Mn2Hf3S8 [C2/m]; r2SCAN; enthalpy of formation: -1.58 eV per atom
Ti2AgAl3 [P3m1]; LDA (VWN); density of states within about 0.4 eV of the Fermi energy: 0.737 states/eV per atom
Ba2LaRuO6 [P-1], P substituting for Ru, 1 in 4; PBE0 (remark: not the ground state); calculated largest eigenvalue gap in the neighborhood of the Fermi level: 3.069 eV; calculated energy of the lowest unoccupied state relative to the highest occupied state: 3.069 eV; net spin magnetization integrated over the cell: 9 Bohr magnetons; largest atomic spin magnetic moment: 1.876 Bohr magnetons
CaPb₂Br₆, neutral bromine-site vacancy (V_Br) (next to 1 Ca and 2 Pb) in a sheet, supercell of 27 atoms; WC; net spin magnetization integrated over the cell: 1 Bohr magnetons; largest atomic spin magnetic moment: 0.369 Bohr magnetons
rhombohedral HfGe₃Si₂N₈ [R3m, #160], neutral germanium-site vacancy (V_Ge), 28-atom supercell, referenced to the pure elements; BEEF-vdW (remark: doubtful: it includes the strain energy of another functional's geometry); energy of formation: 3.64 eV
orthorhombic In₉GaSnPb [Pmm2, #25]; PBEsol; average distance between Pb and its 12 nearest neighbours: 3.374 Å
Zr2ZnIn [I4/mmm], (100) surface, 8.7 Å film; r2SCAN+SOC (remark: doubtful: it includes the strain energy of another functional's geometry); surface energy per unit area: 1.51 J/m2
trigonal BaGaSnH [P3m1, #156], (112̄0) surface, t_film = 4.5 Å; HISS+SOC; calculated E_gap: 0.82 eV
orthorhombic Fe₅Al₆ [Immm, #71]; PBEsol; cell volume per atom: 12.5 Å3/atom
hexagonal ordered Ba₀.₅Ca₀.₅As [P6̄m2, #187], (112̄0) surface, t_film = 11.8 Å; HSE06 (remark: doubtful: it includes the strain energy of another functional's geometry); surface energy per unit area: 0.78 J/m2
TiFePt₂, (100) thin film, ~8 Å thick ({110} of the parent tetragonal lattice); PBEsol (remark: doubtful); density of states within about 0.2 eV of the Fermi energy: 0.952 states/eV per atom; spin polarization around the Fermi energy: -49.66 %; largest atomic spin magnetic moment: 3.030 Bohr magnetons
MgSc2Ni [P4/mmm], Pb substituting for Mg, 1 in 8; GAM (remark: doubtful: it includes the strain energy of another functional's geometry); energy of substitution: -0.68 eV
cubic MgTiZn₂ [Fm3̄m, #225], (110) surface, t_film = 8.9 Å; HSE12 (remark: doubtful); density of states within about 0.2 eV of the Fermi energy: 0.332 states/eV per atom
monoclinic Ac₂Cu₂O₅ [C2/m, #12], (110) surface, t_film = 7.8 Å; HSE06; calculated E_gap: 1.90 eV
tetragonal Cs₂MgCdBi₂ [P4̄m2, #115]; ωB97X (remark: doubtful); calculated largest eigenvalue gap in the neighborhood of the Fermi level: 4.559 eV; calculated energy of the lowest unoccupied state relative to the highest occupied state: 4.559 eV
Co2Pt3NiCuAu [P-1]; MACE-MPA-0 (machine-learned potential); S-wave velocity of the polycrystalline material: 2.116 km/s; Debye temperature from elastic wave velocities: 294.0 K